A (101̄) slab of monoclinic Pt₂SnSb₃ in No. 6 was studied in r2SCAN meta-GGA, where its E_surf equals 0.97 J/m^2.
A (114) slab of tetragonal ScMn₂B₂ in No. 139 was studied in r2SCAN meta-GGA, where its E_surf equals 2.58 J/m^2.
A (112̄6) slab of rhombohedral TeO₃ in No. 167 was studied in r2SCAN meta-GGA, where its E_surf equals 1.34 J/m^2.
Within r2SCAN meta-GGA, a (101̄1) slab of V₄AlC₃ MAX phase is found to have an E_surf of 2.39 J/m^2.
A (101) slab of tetragonal Ta₄NiGa in No. 124 (non-spin-polarized) was studied in r2SCAN meta-GGA, where its E_surf equals 2.83 J/m^2.
Within r2SCAN meta-GGA, a (213) slab of tetragonal CaNi₄In₆ in No. 121 (non-spin-polarized) is found to have an E_surf of 1.18 J/m^2.
A (112̄3) slab of rhombohedral LuMg₂Cr₃S₈ in No. 166 was studied in r2SCAN meta-GGA (remark: may be polar), where its E_surf equals 0.83 J/m^2.
Within r2SCAN meta-GGA, a (312) slab of CuAl2-type FeSn₂ is found to have an E_surf of 0.86 J/m^2.
A (011) slab of orthorhombic YTaN₂ in No. 62 was studied in r2SCAN meta-GGA, where its E_surf equals 1.92 J/m^2.
Within r2SCAN meta-GGA, a (112̄0) slab of rhombohedral Ni₄TiGeO₈ in No. 160 is found to have an E_surf of 1.21 J/m^2.
Within r2SCAN meta-GGA, a (210) slab of cubic K₂LiGaF₆ in No. 225 is found to have an E_surf of 0.56 J/m^2.
Within r2SCAN meta-GGA, a (111) slab of cubic Fe₃Cu in No. 221 is found to have an E_surf of 2.20 J/m^2.